Mg₃La₄Ge in P4/mmm by DFT-r2SCAN → volume 30.1 Å³/atom
ZrNiIr in Imma by DFT-r2SCAN → volume 15.3 Å³/atom
ordered BeSi₀.₂₅Ge₀.₇₅P₀.₅Sb₀.₅As in P1 by DFT-PBEsol → volume 20.0 Å³/atom
Ca2AuO2Br in R-3m by DFT-HSE06 → volume 20.0 Å³/atom